DFT results

## otherwise H-covered diamond(001)-2×1, reaction CH3* → CH2* + H* (decomposition of an adsorbed fragment; the group's H moves to a surface C atom that is bonded to its site) at the two atoms of one dimer (C-CH3 and bare C), 1.01 nm² simulation cell
rev-vdW-DF2//r2SCAN+rVV10 results
remark: r2SCAN+rVV10 missed its lab check on barriers
E_act: 1.46 eV
reverse barrier: 1.71 eV